| Formula | Symmetry | System | Functional | Remark | Result |
|---|---|---|---|---|---|
| gaseous W(OH)2 | - | name: dihydroxotungsten | binary-encounter-Bethe (BEB) theory on Hartree-Fock orbitals with an ωB97M-V threshold | not checked against measurements; Hartree-Fock's electronic state may differ from DFT's; a ground state's spin is unsure | total ionisation cross section σ_ion for 8 eV electrons 0.147 Å²; total ionisation cross section σ_ion for 10 eV electrons 0.669 Å²; total ionisation cross section σ_ion for 12 eV electrons 1.38 Å²; total ionisation cross section σ_ion for 15 eV electrons 2.36 Å²; total ionisation cross section σ_ion for 20 eV electrons 4.17 Å²; total ionisation cross section σ_ion for 30 eV electrons 6.58 Å² |
| vacuum-separated ZrO2 (110) slab containing 8 cation planes and constructed from the non-centrosymmetric orthorhombic structure (space group Pca2_1) | - | polar axis c, with 1 × (O replaced by 2 Cl) on each face per 37 Å² cell | r2SCAN+rVV10 | not checked against measurements | cation Bader charge averaged over cation layer 1 on both sides (layer 1 = outermost) 2.61 e; cation Bader charge averaged over cation layer 2 on both sides (layer 1 = outermost) 2.66 e; cation Bader charge averaged over cation layer 3 on both sides (layer 1 = outermost) 2.68 e; cation Bader charge averaged over cation layer 4 on both sides (layer 1 = outermost) 2.68 e |
| the reaction Ti(N(CH3)2)2Cp(NH)* → Ti(N(CH3)2)Cp(NH)* + N(CH3)2* on N/Ti-terminated TiN(100) | - | - | r2SCAN+rVV10//rev-vdW-DF2 | the same calculation in rev-vdW-DF2 missed its lab check | activation energy (Ea) relative to the adsorbed reactant state 0.58 eV |
| gaseous W(CO)(NO) | - | name: carbonyl(nitrosyl)tungsten | ωB97X-D3(BJ) | - | W–C distance 1.911 Å; W–N distance 1.750 Å; angle C-W-N 88 ° |
| hydrolytic cleavage of the yttrium–oxygen bond of the Y2O3 model compound Y(OH)2(H2O)-OY(OH)2(H2O) by H3O⁺ in aqueous acid | - | 3 further explicit waters, etchant at 1 mol/L, hydrolysis | r2SCAN-D4/SMD//B3LYP-D4 | this method missed its lab check; the change with temperature is unreliable; the metal has fewer neighbors than in many solids, so may react far more easily than its film; the metal may hold too few waters; ωB97M-V's barriers on metals are below measured ones; forms with a further bridge, which can be much lower, were left out | log10 of the reaction rate per bond in 1/s from the Eyring equation at 80 °C with 1 M etchant 5.5; log10 of the reaction rate per bond in 1/s from the Eyring equation at 160 °C with 1 M etchant 6.5 |
| gas-phase oxygen transfer Ru(PhEt) + N2O → RuO(PhEt) + N2 | - | PhEt: ethylbenzene | PW6B95-D3(BJ)//ωB97X-D3(BJ) (ωB97X-V for some structures) | the same calculation in ωB97M-V missed its lab check on activation energies; a lower saddle may exist | relative enthalpy of the triplet transition state for step 1 of 2 at 298 K (separated reactants = 0) -19.0 kJ/mol |
| P in place of one Rh atom 0.5 Å below the Si-terminated MnP-type RhSi(011) surface | - | axes b < a < c, P relaxes off the site | RPBE on rescaled rev-vdW-DF2 geometries | the same calculation in rev-vdW-DF2 missed its lab check on pure metals; reference state: a whole plane shifted sideways, so it may depend on the slab's size | seg. energy (ref. like site at depth 3.3 Å, negative favors this site) -1.21 eV |
| Au(111) with 0.9×10¹⁴ F/cm² on its terrace | - | etch step *AuF2 + *F → AuF3(g) (the Au is an adatom, and takes F from the terrace), 1.16 nm² cell | rev-vdW-DF2//r2SCAN+rVV10 | not checked against measurements | net reaction energy after product desorption 3.18 eV; energy change of the surface reaction up to the adsorbed products, without desorption 0.60 eV; E_des of the gaseous product 2.58 eV |
| Si(100)-(2×1), with one NH2 and one H on each dimer, and every NH2 on the same side of the row | - | band of the antisymmetric N-H stretch of NH2 bonded to Si (4 modes per cell) at the reacting site before the step N-H* + MoO2Cl2 → N-MoO2Cl* + HCl, 1.2 nm² cell | rev-vdW-DF2 | - | harmonic vibrational frequency (intensity-weighted average) 3455 1/cm |
| N out-diffusion at the Ta(110) surface | - | 1.6 N atoms/nm², from its most stable site 2.15 to 4.3 Å deep to that up to 2.15 Å deep | BEEF-vdW + harmonic transition-state theory on rescaled rev-vdW-DF2 geometries and vibrations | - | log₁₀ k (T = 200 °C, k in s⁻¹) -6.9; log₁₀ k (T = 300 °C, k in s⁻¹) -3.4; log₁₀ k (T = 400 °C, k in s⁻¹) -0.9 |
| adlayer of iPr-amd on Ni(111) | - | 1.32 nm² cell, iPr-amd: N,N'-diisopropylacetamidinate | optB88-vdW//rev-vdW-DF2 | not checked against measurements; the surface itself rearranges; at best metastable in rev-vdW-DF2; a forced packing, past saturation | mean formation energy per adsorbate at 3.0 per nm², referenced to CH4(g), NH3(g) and H2(g) 7.28 eV |
| wurtzite GaN | P63mc | Al on Ga's site next to interstitial H, in its lowest form at each charge | r2SCAN meta-GGA | not checked against measurements | lowest eigenvalue of the elastic dipole tensor in charge state -1, with the Fermi level at the VBM (positive for lattice expansion) -0.8 eV; intermediate principal value of the force dipole tensor (elastic dipole, positive for dilation of the crystal) in the -1 charge state, EF at the valence band top 0.3 eV; P_max(q = -1, EF = E_VBM), largest eigenvalue of the elastic dipole tensor (positive = expansion) 6.3 eV |